trigonal NbSiC₂ in P3m1 was studied in DFT-PBEsol, where its unit-cell parameter a equals 3.205 Å, its unit-cell edge length c equals 21.74 Å, its ρ equals 4.979 g/cm^3 and its ⟨dNN⟩ equals 1.964 Å. HfTi3O8 in Cm (-3.6% biaxial strain in the (001) plane) was studied in GFN1-xTB (tight binding) (remark: doubtful), where its conduction-band effective mass equals 2.31 m_0.